Simulation summary

Q: What does B3LYP-D4/C-PCM with no outer waters give for aqueous-phase [Au(NO3)(H2O)3]2+ (square planar, singlet, ligand bound by 1 O; ligand, in any protonation state: nitrate)?
A: The d(O–H) of the most positively charged hydrogen is 0.981 angstrom, the ZPVE is 250.1 kJ mol⁻¹ and the co-ordination number of the gold centre is 4.

Q: What does B3LYP-D4/C-PCM with no outer waters give for [B(C2H3O2)(OH)3]⁻ dissolved in water (tetrahedral, singlet, ligand bound by 1 carboxyl O; ligand, in any protonation state: acetate)?
A: The d(O–H) of the most positively charged hydrogen is 0.967 angstrom, the ZPVE is 255.5 kJ mol⁻¹ and the co-ordination number of the boron centre is 4.

Task: estimate the B3LYP-D4/C-PCM with no outer waters result for C7H6O2 in water (singlet, protonated at carboxyl O; ligand, in any protonation state: benzoate).
Answer: d(O–H) of the most positively charged hydrogen 0.976 angstrom and ZPVE 302.0 kJ mol⁻¹

Task: estimate the B3LYP-D4/C-PCM with no outer waters result for aqueous-phase [WO2(C2H4O2)2(OH)2] (distorted octahedral, singlet, ligand bound by 2 carboxyl O, protonated at carboxyl O ×2; ligand, in any protonation state: acetate).
Answer: d(O–H) of the most positively charged hydrogen 0.971 angstrom, ZPVE 415.8 kJ mol⁻¹ and co-ordination number of the tungsten centre 6

Task: estimate the B3LYP-D4/C-PCM with no outer waters result for aqueous [Ti(C2H4NO2)(OH)3(H2O)] (distorted octahedral, singlet, ligand bound by 1 amine N and 1 carboxyl O; ligand, in any protonation state: glycinate).
Answer: d(O–H) of the most positively charged hydrogen 0.971 angstrom, ZPVE 348.5 kJ mol⁻¹ and co-ordination number of the titanium centre 6

Task: estimate the B3LYP-D4/C-PCM with no outer waters result for aqueous [WO2(C2H4NO2)(C2H5NO2)(OH)] (distorted octahedral, singlet, ligand bound by 1 amine N and 2 carboxyl O, protonated at amine N; ligand, in any protonation state: glycinate).
Answer: d(O–H) of the most positively charged hydrogen 0.971 angstrom, ZPVE 455.5 kJ mol⁻¹ and co-ordination number of the tungsten centre 6

Task: estimate the B3LYP-D4/C-PCM with no outer waters result for aqueous [ZnBr(H2O)5]⁺ (octahedral, singlet).
Answer: d(O–H) of the most positively charged hydrogen 0.971 angstrom, ZPVE 321.1 kJ mol⁻¹ and co-ordination number of the zinc centre 6

Task: estimate the B3LYP-D4/C-PCM with no outer waters result for the [Ru(C2H3O2)2(H2O)4]⁺ cation in water (octahedral, doublet, ligand bound by 2 carboxyl O; ligand, in any protonation state: acetate).
Answer: d(O–H) of the most positively charged hydrogen 0.973 angstrom, ZPVE 537.8 kJ mol⁻¹ and co-ordination number of the ruthenium centre 6

Task: estimate the B3LYP-D4/C-PCM with no outer waters result for the [Ni(C7H5N2)(H2O)5]⁺ cation in water (octahedral, triplet, ligand bound by 1 ring N; ligand, in any protonation state: benzimidazole).
Answer: d(O–H) of the most positively charged hydrogen 0.971 angstrom, ZPVE 607.7 kJ mol⁻¹ and co-ordination number of the nickel centre 6

Q: What does B3LYP-D4/C-PCM with no outer waters give for aqueous-phase [Sr(C2H6O7P2)(H2O)5] (square antiprismatic, singlet, ligand bound by 1 alcohol OH and 2 phosphoryl O, protonated at coordinated alcohol O and phosphoryl O ×2; ligand, in any protonation state: 1-hydroxyethane-1,1-diphosphonate)?
A: The d(O–H) of the most positively charged hydrogen is 0.972 angstrom, the ZPVE is 587.1 kJ mol⁻¹ and the co-ordination number of the strontium centre is 8.

Task: estimate the B3LYP-D4/C-PCM with no outer waters result for [SiO(C2H3NO2)(OH)2]2- (solvent: water) (tetrahedral, singlet, ligand bound by 1 O on N; ligand, in any protonation state: acetohydroxamate).
Answer: d(O–H) of the most positively charged hydrogen 0.968 angstrom, ZPVE 228.7 kJ mol⁻¹ and co-ordination number of the silicon centre 4

Task: estimate the B3LYP-D4/C-PCM with no outer waters result for [Cd(C2H4O7P2)(H2O)4]2- (solvent: water) (distorted octahedral, singlet, ligand bound by 2 phosphoryl O, protonated at alcohol O; ligand, in any protonation state: 1-hydroxyethane-1,1-diphosphonate).
Answer: d(O–H) of the most positively charged hydrogen 0.972 angstrom, ZPVE 476.9 kJ mol⁻¹ and co-ordination number of the cadmium centre 6

Task: estimate the B3LYP-D4/C-PCM with no outer waters result for aqueous-phase [MoO2(C6H5O2)(OH)(H2O)] (distorted octahedral, singlet, ligand bound by 1 phenolic O and 1 phenolic OH, protonated at coordinated phenolic O; ligand, in any protonation state: catecholate).
Answer: d(O–H) of the most positively charged hydrogen 0.972 angstrom, ZPVE 374.8 kJ mol⁻¹ and co-ordination number of the molybdenum centre 6

Task: estimate the B3LYP-D4/C-PCM with no outer waters result for CeCl(H2O)7³⁺ (aq) (eight-coordinate square antiprism, spin singlet).
Answer: d(O–H) of the most positively charged hydrogen 0.973 angstrom, ZPVE 446.9 kJ mol⁻¹ and co-ordination number of the cerium centre 8

Task: estimate the B3LYP-D4/C-PCM with no outer waters result for aqueous [MoO2F2(OH)]⁻ (distorted trigonal bipyramidal, singlet).
Answer: d(O–H) of the most positively charged hydrogen 0.971 angstrom, ZPVE 60.0 kJ mol⁻¹ and co-ordination number of the molybdenum centre 5

Q: What does B3LYP-D4/C-PCM with no outer waters give for aqueous-phase [Ni(C2O4)(H2O)4] (octahedral, triplet, ligand bound by 2 carboxyl O; ligand, in any protonation state: oxalate)?
A: The d(O–H) of the most positively charged hydrogen is 0.971 angstrom, the ZPVE is 327.1 kJ mol⁻¹ and the co-ordination number of the nickel centre is 6.